Simulation summary

Within r²SCAN with HSE06's shift, a-Si0.78B0.22O0.849N0.694 (remark: a learned potential made the glass) is found to have a theoretical Tauc gap of 4.93 eV and a refractive index at 633 nm of 1.706. Within r²SCAN with HSE06's shift, a-Ge38Sb15Te21Se26 (at.%) (remark: a learned potential made the glass; this method failed a lab check: Tauc gap, between like materials) is found to have a theoretical Tauc gap of 0.661 eV.